compound	system	theory	remark	result
oxygen vacancy (V_O) close to the interface between amorphous HfO$_2$ and amorphous In$_2$O$_3$	4-coordinated site (all In) in amorphous In$_2$O$_3$, 5.3 Å away from interface 2	TASK	one site in one model; shallow levels aren't counted; the defect moves or rebonds away from this site; a lower structure may be missing	q for E$_{VBM}$ ≤ E$_F$ ≤ E$_{CBM}$ in a-In$_2$O$_3$ 2 e
amorphous In-Zn oxide (In:Zn = 5:1)	O atom (neighbours In at 2.08 Å (which has 4 O), In at 2.12 Å (6 O), Zn at 2.24 Å (5 O), In at 2.25 Å (6 O); 2.97 Å from the defect) at an O vacancy (charge +1; the missing O was bonded to 3 In; nearest metals In at 1.8 Å, In at 2.0 Å, In at 2.2 Å, In at 3.6 Å and In at 3.6 Å)	HSE06 on r2SCAN geometries	a learned potential made the glass; this form is never the stable one in HSE06	N$_s$↑ − N$_s$↓ in the atom's PAW sphere 0.003 electrons; α minus β p-electron population in the atom's PAW sphere 0.055 electrons